In5GaSe3S3 in P3m1, trigonal by HSE06+D3(BJ) => bulk modulus B 35 GPa